Computed values

Q: What does rev-vdW-DF2 give for CsIrAs2Se6 (C2/m, no. 12)?
A: The volumetric mass density is 4.95 g cm⁻³ and the decomposition energy (negative if stable) is 216 meV per atom.

Q: What does LDA give for LiIr2Pt2 (P-3m1, no. 164)?
A: The volumetric mass density is 18.80 g cm⁻³, the decomposition energy (negative if stable) is 112 meV per atom and the D(E_F) is 0.78 per eV per atom.